Formula, Space group, Theory, Largest longitudinal piezoelectric stress constant [C/m²], Maximum longitudinal piezoelectric strain coefficient [pC/N], Largest piezoelectric shear constant d [pC/N], Magnitude of the hydrostatic piezoelectric strain constant [pC/N], Maximum longitudinal g coefficient [mV m/N], Maximum thickness-mode electromechanical coupling coefficient k_t² [%]
GaAlSeS, P3m1, r²SCAN+rVV10 and r²SCAN, 0.13, 4.7, 4.2, 3.3, 97.7, 1.1
RuCoBaO₆, "P312, trigonal", r²SCAN+U and HSE06, 0.26, 3.7, 8.7, 0.0, 26.7, 0.2
melilite-type ZnSr₂Ge₂OS₆, -, DFT-r2SCAN, 0.17, 3.8, 7.6, 0.0, 49.3, 0.5
Ti₂Zn₂SrO₇, "Imm2, orthorhombic", DFT-r2SCAN, 1.44, 22.7, 20.7, 9.5, 176, 15.9
Nb₃Sc₁₁O₂₄, "P1, triclinic", DFT-r2SCAN, 1.14, 6.4, 9.6, 2.6, 20.8, 1.6
SnZnCu₂S₄, "I4̄, tetragonal", DFT-r2SCAN, 0.21, 2.4, 5.0, 0.0, 23.1, 0.3
In₂Se₃, "Imm2, orthorhombic", r²SCAN+rVV10 and r²SCAN, 0.32, 7.3, 15.2, 1.9, 83.1, 2.1
BeGeSb₂, "I4̄2d, tetragonal", r²SCAN+rVV10 and r²SCAN, 0.06, 0.6, 1.2, 0.0, 4.6, 0.0